* CoTiSi [P31m], neutral Ti vacancy, 27-site supercell: DFT-PBE mean density of states in a window of roughly ±0.4 eV centred on E_F 0.740 states/eV per atom
* ordered Hf0.8Zr0.2C [C2/m], neutral native Hf interstitial, 30-site supercell: r2SCAN+rVV10 mean density of states in a window of roughly ±0.4 eV centred on E_F 0.204 states/eV per atom
* MoTiTe4 [P-6m2], I atom occupying a Te lattice site (next to 3 Mo), 1 in every 16 substituted: rev-vdW-DF2 mean density of states in a window of roughly ±0.4 eV centred on E_F 0.461 states/eV per atom
* Si7C [P-4m2], O atom occupying a C lattice site, 1 in every 4 substituted: DFT-PBEsol mean density of states in a window of roughly ±0.4 eV centred on E_F 0.061 states/eV per atom
* BiLi [P4/mmm], Zn atom occupying a Li lattice site, dopant: Zn, 6.25%: rev-vdW-DF2 (remark: doubtful: differences from other cells or methods may come from unequal k-meshes, smearings or other settings) mean density of states in a window of roughly ±0.4 eV centred on E_F 0.347 states/eV per atom
* B2 RhAl [Pm-3m]: DFT-PBE mean density of states in a window of roughly ±0.4 eV centred on E_F 0.299 states/eV per atom
* MgGeFe4O8 [F-43m]: DFT (r2SCAN) mean density of states in a window of roughly ±0.4 eV centred on E_F 0.392 states/eV per atom, spin polarisation of the electronic states near the Fermi level -99.93 %, largest single-site spin moment (m_max) 3.912 μB
* ordered Ta0.25Nb0.75O2 [Cmmm]: DFT-PBEsol mean density of states in a window of roughly ±0.4 eV centred on E_F 0.469 states/eV per atom
* W2Nb2S7Se [Pm]: GFN1-xTB (tight binding) mean density of states in a window of roughly ±0.4 eV centred on E_F 0.529 states/eV per atom
* NiAs-type nickel bismuthide [P6_3/mmc]: DFT-PBEsol mean density of states in a window of roughly ±0.4 eV centred on E_F 0.604 states/eV per atom
* Cu3NiCo2 [P-3m1], Pd atom occupying a Co lattice site, dopant: Pd, 12.5%: DFT (LDA) mean density of states in a window of roughly ±0.4 eV centred on E_F 0.914 states/eV per atom, spin polarisation of the electronic states near the Fermi level -55.89 %, net magnetic moment of the simulation cell (spin only) 13.84 μB, largest single-site spin moment (m_max) 1.572 μB
* TiNbRu2 [P4/mmm], under +1% of biaxial strain in the (001) plane: TPSS (remark: doubtful) mean density of states in a window of roughly ±0.4 eV centred on E_F 0.794 states/eV per atom
* MoNbC2 [P-3m1]: AM05 mean density of states in a window of roughly ±0.4 eV centred on E_F 0.621 states/eV per atom
* Hf2CrCN2 [P3m1]: rSCAN mean density of states in a window of roughly ±0.4 eV centred on E_F 0.160 states/eV per atom, spin polarisation of the electronic states near the Fermi level -54.96 %, largest single-site spin moment (m_max) 2.341 μB
* ordered Pd3Zn0.5Hg0.5 [P-6m2]: DFT (LDA) (remark: doubtful) mean density of states in a window of roughly ±0.4 eV centred on E_F 0.813 states/eV per atom
* PtPdSi2 [Pmc21]: PBEsol+SOC mean density of states in a window of roughly ±0.4 eV centred on E_F 0.260 states/eV per atom
* C49 TiSi2 [Cmcm], neutral H interstitial, 30-atom cell: DFT-PBE mean density of states in a window of roughly ±0.4 eV centred on E_F 0.298 states/eV per atom
* RuIr3Se8 [R-3]: SCAN (remark: doubtful) mean density of states in a window of roughly ±0.4 eV centred on E_F 0.611 states/eV per atom
* TiHf2CN2 [P3m1], Ge atom occupying a C lattice site, 1 in every 4 substituted: r2SCAN+rVV10 mean density of states in a window of roughly ±0.4 eV centred on E_F 0.286 states/eV per atom
* Cu2SiO4 [I4_1/amd]: DFT-PBEsol mean density of states in a window of roughly ±0.4 eV centred on E_F 0.221 states/eV per atom, spin polarisation of the electronic states near the Fermi level -7.10 %, largest single-site spin moment (m_max) 0.593 μB
* Re2TaTi [Fm-3m]: DFT (LDA) mean density of states in a window of roughly ±0.4 eV centred on E_F 0.537 states/eV per atom
* Si4GeC3 [P-43m], B atom occupying a Ge lattice site, 1 in every 4 substituted: DFT-PBE mean density of states in a window of roughly ±0.4 eV centred on E_F 0.176 states/eV per atom
* CsCl-type SiRu [Pm-3m]: PW91 mean density of states in a window of roughly ±0.4 eV centred on E_F 0.156 states/eV per atom
* NbSTe, sheet: DFT (r2SCAN) (remark: doubtful: the average over energy may be far from the value at the Fermi level itself, and can even change the other way) mean density of states in a window of roughly ±0.4 eV centred on E_F 0.728 states/eV per atom